First-principles data

At the GGA-PBEsol level, the neutral P_i defect in YRh3P (I4mm, No. 107) (25 atoms per supercell, pure elements as reference) shows a defect formation enthalpy ΔHf of 0.27 eV.

At the SOGGA level, the (11-20) facet of In4P3As (P3m1, No. 156) (6.3 Å thin film) shows an ionization potential (IP) of 5.37 eV.

At the r²SCAN level, the (101) facet of MgScNi (P4/mmm, No. 123) (9.1 Å thin film) shows a density of states within about 0.2 eV of the Fermi energy of 0.714 states/eV per atom.

At the HSE level, a sheet of RhAlCl6 shows an E_vac − E_CBM of 4.42 eV.

At the HSE level, Y substituting for La in LaCo2BP (I4mm) (1 in 5) shows a density of states within about 0.4 eV of the Fermi energy of 0.338 states/eV per atom.

According to HSE, the (10-10) surface of FePt2 (P-62m) (6.4 Å film) has a computed E_gap of 0.00 eV.

At the HSE12 level, the (11-20) surface of Cd3HgS2Se2 (R3m) (8.4 Å film) shows an ionization potential (IP) of 6.48 eV.

At the v2-sregTM level, the neutral Sn_Bi defect in In9SnBi2 (P4/mmm, No. 123) (supercell of 24 atoms) (remark: doubtful: the cells may differ in a second way, such as a distortion that only some of them made, so their differences needn't come from the stated change) shows a density of states within about 0.4 eV of the Fermi energy of 0.491 states/eV per atom.

According to HSE, Pb substituting for Ge in Au3Cu2Ge (P4/mmm) (1 in 4) has a substitutional energy of -0.10 eV.

According to AM05, the Ga_Zn defect (12-fold site) in Hf3Zn3N (Fd-3m, No. 227) (1 of 12 replaced) has a density of states within about 0.4 eV of the Fermi energy of 0.581 states/eV per atom.

According to HSEsol, Hf6NiSe2 (P31m, No. 157) has a density of states within about 0.4 eV of the Fermi energy of 0.456 states/eV per atom.

At the LDA level, a neutral La vacancy in LaCo2B2 (I4/mmm) (25-atom cell) shows a density of states within about 0.4 eV of the Fermi energy of 0.424 states/eV per atom.

According to MACE-MPA-0 (machine-learned potential), InGaTeS (Ima2, No. 46) has a formation enthalpy of -0.42 eV atom⁻¹.

At the r²SCAN level, MgCd2ZnO4 (Cm, No. 8) shows a lattice parameter a of 12.46 Å, a lattice constant b of 3.397 Å, a lattice parameter c of 11.90 Å and a lattice angle β of the conventional cell of 117.9 degrees.

According to PET-MAD-S 1.6 (machine-learned potential), Sr2SnTe3 (C2/c, No. 15) has a G_VRH of 21.65 GPa, an E_VRH of 53.48 GPa, a max. Γ phonon freq. (computed cell) of 136.5 cm^-1, a VRH Poisson's ratio of 0.235, a longitudinal acoustic velocity (polycrystalline average) of 3.462 km/s and a vt (polycrystal) of 2.038 km/s.

According to GGA-PBEsol, Pb4Se3Te (Fmmm, No. 69) has a formation enthalpy of -0.48 eV atom⁻¹.

At the HSEsol level, the neutral V_Fe defect (next to 3 Fe, 8 Ni and 1 Si) in Fe5Ni6Si (C2/m, No. 12) (supercell of 24 atoms) shows a density of states within about 0.4 eV of the Fermi energy of 0.363 states/eV per atom, a spin polarization near the Fermi level of -36.89 %, a net spin magnetization integrated over the cell of 33.99 μB and a maximum atom-resolved spin moment of 3.367 μB.

At the GGA-PBEsol level, MgHg2Hf3Ti3Ag3 (Cmm2, No. 35) shows a V/N of 18.6 A^3/atom.

According to GGA-PBEsol, Pb7S3Se4 (C2/m, No. 12) has a G_VRH of 30.94 GPa, an E_VRH of 78.38 GPa, a VRH Poisson's ratio of 0.267, a longitudinal acoustic velocity (polycrystalline average) of 3.461 km/s and a vt (polycrystal) of 1.953 km/s.

At the SevenNet-l3i5 (machine-learned potential) level, Cl substituting for S (site 4 of 4) in TaWV2S8 (P-6m2) (1 in 24) (remark: doubtful: it includes the strain energy of another functional's geometry) shows a substitutional energy of 0.53 eV.

According to r²SCAN, a (010)-oriented slab of Ba2YS3 (thickness t ≈ 13 Å (ordered-cell indices)) has an E_vac − EF of 2.32 eV.

According to HSE, the (110) surface of Co4PdNi (Amm2) (4.3 Å film) has an E_vac − EF of 4.33 eV.

At the LDA level, a (110)-oriented slab of WIr (~8 Å thick ({100} of the parent cubic lattice), outermost Ir replaced by Co) shows a density of states within about 0.2 eV of the Fermi energy of 1.196 states/eV per atom and a maximum atom-resolved spin moment of 0.006 μB.

At the r²SCAN level, Ti2ZnGa3 (P2/m, No. 10) shows a density of states within about 0.4 eV of the Fermi energy of 0.404 states/eV per atom.